When Cs8Pt intermetallic [I4/m, no. 87] is calculated with r2SCAN meta-GGA, the E_f is 0.02 eV atom⁻¹.
When P2Si7Zn [P-4m2, no. 115] is calculated with HSE06 hybrid DFT, the net spin moment is 0.00 μB per atom.
We ran r2SCAN meta-GGA on Cd2ClP [I-42d, no. 122] and found that its E_f is -0.59 eV atom⁻¹.
When nickel silicide (NiSi2) [Fm-3m, no. 225] is calculated with G0W0 from r2SCAN, the τ_e at 2 eV (G₀W₀) is 10.6 fs, the electron λ_inel (2 eV, G₀W₀) is 8.1 nm, the electron λ_inel (5 eV, G₀W₀) is 4.0 nm, the hot-hole lifetime at 2 eV (G0W0) is 13.1 fs and the inelastic scattering length of holes at 2 eV in the G0W0 approximation is 9.0 nm.